compound & symmetry & system & method & remark & result & expt. \\
\hline
Ba$_3$GaTiN$_4$ & P1 & - & r2SCAN & - & total magnetic moment per atom 0.0 μB per atom & - \\
Hf6Ge & I4/mcm & - & r2SCAN & - & formation enthalpy -0.2 eV per atom & - \\
Heusler Ru$_2$FeSi & - & - & r2SCAN & - & largest local moment 3.21 μB; μ_0M_s 0.94 T; abs((N_↑ − N_↓)/(N_↑ + N_↓)) at E$_F$ 80 %; energy advantage of parallel spin alignment over the best alternative arrangement 107 meV per magnetic atom & ordered moment 3.7 μB (Heusler, L21/B2, for Fe, 4.2 K) \\
ordered Ba$_{0.4}$Ca$_{0.6}$O & C2/m & - & r2SCAN & - & formation enthalpy -3.0 eV per atom & - \\
CrAuAl$_2$ & Pmn2$_1$ & NM calculation & r2SCAN & - & formation enthalpy 0.0 eV per atom & - \\
LaMnSbTe(201) surface & P4/nmm & - & r²SCAN+rVV10 & - & surface energy per unit area 0.8 J/m^2 & - \\
RbNbO$_3$ & R-3c & - & r2SCAN & - & incompressibility 74 GPa & - \\
Ca$_2$ZnO$_3$ & Cmc2$_1$ & - & r2SCAN & - & D$_{calc}$ 3.65 g/cm3; energy relative to competing phases 99 meV per atom; cohesive energy per atom 4.94 eV per atom & - \\
RuSi$_2$O$_6$ & P4$_2$/mnm & - & r2SCAN & - & total magnetic moment per atom 0.0 μB per atom & - \\
MnTh$_2$N$_3$ & Immm & double counting: following, bands: r2scan, kelvin: 600 & r²SCAN+DMFT at 600 K, paramagnetic & - & DMFT gap in the paramagnetic phase 0.0 eV; largest long-lived local moment along one axis in paramagnetic DMFT 1.57 μB; largest single-axis instantaneous local moment from dynamical mean-field theory 2.33 μB & - \\
Co3Sn3As4 & Im-3m & - & r²SCAN+rVV10 & - & theoretical E$_{gap}$ 0.0 eV & - \\
Mg3Al3N5 & R-3m & - & HSE06 & - & theoretical E$_{gap}$ 2.6 eV & - \\
VMnC(212) surface & P2$_1$2$_1$2 & - & r2SCAN & - & surface energy per unit area 2.5 J/m^2 & - \\
NbMn$_2$C$_2$ & R-3m & - & r2SCAN & - & D$_{calc}$ 6.92 g/cm3; energy relative to competing phases 71 meV per atom; cohesive energy per atom 5.86 eV per atom; N(E$_F$) 0.26 per eV per atom & - \\
Sc$_6$Ni$_{12}$Cu$_6$Ga$_{14}$Ge & Pm-3 & - & r2SCAN & - & average volume per atom 14 Å3/atom & - \\
Rb2K2ZrPo4 & Pnma & - & r²SCAN+rVV10 & - & total magnetic moment per atom 0.0 μB per atom & - \\
Ba$_2$Y$_2$S$_5$ & Pnma & - & r2SCAN & - & formation enthalpy -2.4 eV per atom & - \\
LiZnMoO4F & Pnnm & no spin & r2SCAN & - & D$_{calc}$ 3.78 g/cm3; cohesive energy per atom 4.85 eV per atom & - \\
SrCr$_3$Ga$_5$ & P4/nmm & - & r2SCAN & - & D$_{calc}$ 6.04 g/cm3; energy relative to competing phases 99 meV per atom; cohesive energy per atom 3.14 eV per atom; N(E$_F$) 0.33 per eV per atom & - \\
AuGaSiF$_6$ & P3 & - & r2SCAN & - & energy relative to competing phases 70 meV per atom; N(E$_F$) 0.09 per eV per atom & - \\
PtSnO & P-1 & - & r²SCAN+rVV10 & - & D$_{calc}$ 11.93 g/cm3; energy relative to competing phases 85 meV per atom; cohesive energy per atom 5.28 eV per atom; N(E$_F$) 0.22 per eV per atom & - \\
Mg3VNiCu & F-43m & (311) surface & r2SCAN & - & surface energy per unit area 1.4 J/m^2 & - \\
BaVO$_3$ & R-3m & - & r2SCAN & - & total magnetic moment per atom 0.2 μB per atom & - \\
MnHfO$_3$ & R-3 & - & r²SCANh & - & formation enthalpy -3.1 eV per atom & - \\
LuZrO$_3$F & R-3m & - & AFQMC on the volume (with the RPA's size correction and r²SCAN's curve) & - & AFQMC atomic volume 11.74 Å3/atom & - \\
Pt$_8$ReO$_4$(PO$_4$)(SO$_4$)$_6$(100) surface & P-4 & - & r2SCAN & may be polar & surface energy per unit area 0.6 J/m^2 & - \\
RuIrO$_3$ & R32 & - & r2SCAN & - & total magnetic moment per atom 0.0 μB per atom & - \\
KMnMoO$_4$F & Pna2$_1$ & - & r2SCAN & - & D$_{calc}$ 3.28 g/cm3; energy relative to competing phases 25 meV per atom; cohesive energy per atom 5.10 eV per atom & - \\
Zr3Ti2Mn3 & R-3m & - & r2SCAN & - & D$_{calc}$ 6.22 g/cm3; energy relative to competing phases 30 meV per atom; cohesive energy per atom 4.58 eV per atom; N(E$_F$) 0.81 per eV per atom & - \\
BiRu2O5 & P2/m & - & r²SCAN+rVV10 & - & average volume per atom 12 Å3/atom & - \\
Zn$_2$ZrS$_4$ & Cm & - & r²SCAN+rVV10 & - & D$_{calc}$ 4.04 g/cm3; energy relative to competing phases 17 meV per atom; cohesive energy per atom 4.40 eV per atom & - \\
Tl$_4$Cu$_9$O$_8$ & C2/m & - & r²SCAN+U+rVV10 & - & average volume per atom 15 Å3/atom & - \\